| compound | space group | case | functional | result |
|---|---|---|---|---|
| m-HfO₂ | - | substitutional N impurity at the O site paired with a substitutional Sn impurity at the Hf site, charge state +2, 3-fold coordinated O site, C1 symmetry | DFT (r2SCAN) | nitrogen–oxygen bond distance in the defect center 1.403 Å; total spin magnetic moment 1 Bohr magnetons |
| cubic Sc₂O₃ | Ia3̄, cubic | substitutional N impurity at the O site paired with a vacant Sc site, defect charge 0, C1 point symmetry | PBEsol at r2SCAN's lattice | nitrogen–oxygen bond distance in the defect center 1.251 Å |
| cubic In₂O₃ | - | substitutional Al impurity at the In site paired with a substitutional N impurity at the O site, defect charge +2, C1 point symmetry | HSE06 at r2SCAN's lattice | nitrogen–oxygen bond distance in the defect center 1.358 Å; mean separation of the defect's aluminum atom from 2 neighbouring oxygen atoms 1.857 Å |
| ZrHfO₄ | Pc, monoclinic | substitutional Ga impurity at the Hf site paired with a substitutional N impurity at the O site, orthorhombic (polar), (001) planes occupied alternately by Hf and Zr, defect charge +1, O site with CN = 3, C1 local symmetry | HSE06 at r2SCAN's lattice | nitrogen–oxygen bond distance in the defect center 1.370 Å |